According to r2SCAN on r2SCAN+rVV10 geometries, a surface Zn atom (bonded to 3 O, and to Cl of the adsorbate; level with the adsorbate-free surface's top heavy atom; one of 2 alike) beside intact adsorbed HfCl4 on clean wz-ZnO(101̄0) surface (coverage = 0.75/nm2) has a Bader charge of Zn (ground state) of 1.25 e and a Bader charge of Zn (with the core hole, counting its charge) of 1.83 e.
At the r²SCAN level, substitutional Co on the Al site of the Σ9(221)[11̄0] symmetric tilt grain boundary in CsCl-type NiAl (1.35 solutes per nm² of boundary) (remark: a lower structure may exist) shows a shortest Co-Ni distance of 2.31 Å, a shortest Co-Al distance of 2.48 Å, a Bader charge of the Co solute of -0.19 e, an expansion normal to the boundary, relative to the clean one of -0.04 Å and a magnetic moment of the Co solute of 1.87 μB.
At the HSE level, interstitial O near the monoclinic HfO₂(001)/amorphous SiO₂ interface (host a-SiO₂, depth from interface 2: 0.1 Å, bonded neighbors: 2 Si at q = 0, 2 Si at q = -2) (remark: one site in one model; a metastable level; the defect moves or rebonds away from this site; its depth differs with its charge; this method missed its lab check) shows a transition level above valence band of monoclinic HfO2 (0/-1) of 2.25 eV, a transition level below conduction band of monoclinic HfO2 (0/-1) of 3.43 eV, a transition level above valence band of amorphous SiO2 (0/-1) of 2.86 eV and a transition level below conduction band of amorphous SiO2 (0/-1) of 4.61 eV.
At the GGA-PBEsol level, the band of the Si-H stretch of SiH bonded to three Si (2 modes per cell) beside the reacting site before the step BH3(g) → BH2* + H* (at two bonded surface atoms (bare Si and bare Si)) on otherwise H-covered Si(110) (1.3 nm² cell) shows a harmonic wavenumber (intensity-weighted mean) of 2072 cm-1.
At the BEEF-vdW on rev-vdW-DF2 geometries level, an ordered monolayer of the phosphonic acid C11H25O3P (R-PO(OH)2 → RPO3H* + ½ H2, R = undecyl) on bare Ta(110) (3.72 molecules per nm², 2 per cell) (remark: not checked against measurements) shows a reaction energy per molecule (from the uncoated surface and the gas, negative if favourable) of -3.38 eV and a work function of the uncoated surface of 5.00 eV.
At the GGA-PBEsol level, a single Cr adatom on monolayer 1T-SnS2 (remark: the same calculation in r2SCAN+rVV10 missed its lab check on metal adatoms; a closer site of lower spin may have been missed; the program warned about an electronic state) shows an adsorption energy from the free atom (negative if bound) of -3.830 eV.
According to RPBE//rev-vdW-DF2, the reaction Mo(PhEt)2* → Mo(cyclo[C(CHCH3)CHCHCHCHCH])(PhEt)* + H* on Mo(321) precovered with 0.6 PhEt per nm² (1.67 nm² cell, PhEt: ethylbenzene) (remark: any barrier to entering the layer is left out) has an energy of the transition state relative to the gas-phase reactant of -1.43 eV.
At the detailed balance with unit sticking on optB88-vdW//rev-vdW-DF2 level, CH₄* on ScSi(010) (Sc/Si termination, cell with c < a < b) (remark: the same calculation in rev-vdW-DF2 missed its lab check on binding energies) shows a log10 of the desorption rate constant in s⁻¹ (200 °C) of 10.8, a log10 of the desorption rate constant in s⁻¹ (300 °C) of 11.2 and a log10 of the desorption rate constant in s⁻¹ (400 °C) of 11.4.
According to r2SCAN+rVV10, the etch reaction Ni(s) + 2 Htfac(g) → Ni(tfac)2(g) + H2(g) (tfac = trifluoroacetylacetonate) of elemental Ni in bulk form (Fm-3m) (remark: another spin state is close in energy) has an overall reaction energy per atom removed of 0.31 eV.
At the level of a mean-field microkinetic model on RPBE//rev-vdW-DF2 (worse than guessing on published processes), thermal ALD of TiAl on Al-terminated γ-TiAl(110) from Ti(N(CH3)2)4, then Al(C2H5)3 (doses: 10 Pa for 2 s then 100 Pa for 10 s, with 5 s purges) (remark: this model missed its lab check; the model has no sink for the precursor's carbon, so any that stays limits growth; saturation is unsure, as dense layers rebuild the surface; no growth of TiAl, with solid TiC favoured; that may be false, as this functional puts deposition too far uphill) shows a net Al growth per cycle (100 °C) of 0.00 atoms/nm² and a net Ti growth per cycle (100 °C) of 0.00 atoms/nm².
According to r²SCAN, a vacancy–oxygen defect pair (V_Al–Oᵢ) in hexagonal Al₃Y (P6₃/mmc, no. 194) (in a hole beside the vacant site) (remark: not checked against measurements) has a formation energy relative to that of O's most stable site (extreme Al-rich limit, where a native defect costs no energy) of 1.58 eV, a formation energy relative to that of O's most stable site (extreme Y-rich limit, where a native defect costs no energy) of 0.40 eV and a formation energy relative to that of O's most stable site (chemical potentials midway between their two extremes) of 0.99 eV.
At the PBEsol ΔSCF on r2SCAN+rVV10 geometries level, an F atom (in C2F3O2; bonded to C; one of 3 alike) of reacted CF3COOH (split into C2F3O2 (on Zr) and H (on O)) on clean m-ZrO₂(1̄11) (coverage = 0.75/nm2) (remark: its lab check passed, but had no case like this; other products may be lower) shows a core-level F 1s binding energy (from the vacuum level of the adsorbate-free surface, calibrated to one measured line) of 692.97 eV.